First-principles data

- La5Ru3Al2 (I213), Ir substituting for Ru, 1 in 12: DFT-PBEsol substitution energy -0.9 eV
- Hf$_2$ZrSnSe$_8$ (No. 10), Cl on the Se site (site 2 of 4), 1 out of 16: optB88-vdW (remark: doubtful: it includes the strain energy of another functional's geometry) substitution energy -1.6 eV
- MAX-phase Ti$_2$GaN, Ag on the Ti site, 1 out of 16: DFT-HSE06 substitution energy 3.6 eV
- HfNiSi$_2$ (No. 129), Fe on the Ni site, 1 out of 8: DFT (LDA) (remark: doubtful: it includes the strain energy of another functional's geometry) substitution energy 0.1 eV